DFT results

We ran r2SCAN meta-GGA on Rh3 Sc2 Si5 (P4/mnc) and found that its formation energy is -0.90 eV per atom.

We ran r2SCAN meta-GGA on Au3 Sc2 (I4/mmm) and found that its formation energy is -0.86 eV per atom.